First-principles data

compound & symmetry & functional & remark & formation energy [eV per atom] \\
\hline
BaOsCoO6 & P312 & PBEsol & - & -1.59 \\
CdZn$_{3}$S$_{4}$ & R3m, no. 160 & PET-OMAD-S+D3(BJ) (machine-learned potential) & - & -0.80 \\
Ti$_{3}$Ir$_{2}$Pt & P4/mmm, no. 123 & SOGGA & doubtful: it includes the strain energy of another functional's geometry & -0.85 \\
Sb2H8IBr & P4mm & rev-vdW-DF2 & - & 0.11 \\
Sc$_{2}$Mn$_{2}$CoAl & C2/m, no. 12 & PBEsol & - & -0.28 \\
PtRhNiAl3 & I4/mmm & LDA & doubtful: it includes the strain energy of another functional's geometry & -0.92 \\
Al2In4N4SbP & Cm & MACE-MPA-0 (machine-learned potential) & - & -0.19 \\
BaSrLa$_{2}$CoTe$_{2}$O$_{12}$ & R3, no. 146 & r²SCAN+rVV10 & - & -2.49 \\
TaWC & P-3m1 & r2SCAN & - & -0.36 \\
FeNiCu$_{2}$ & P4mm, no. 99 & PET-OMat-S (machine-learned potential) & - & 0.03 \\
MoRu$_{3}$Si$_{2}$ & P4/mmm, no. 123 & HSE06 & doubtful: it includes the strain energy of another functional's geometry & -0.60 \\
CsLiCdTe$_{2}$ & I-4m2, no. 119 & r²SCAN+SOC & doubtful: it includes the strain energy of another functional's geometry & -1.07 \\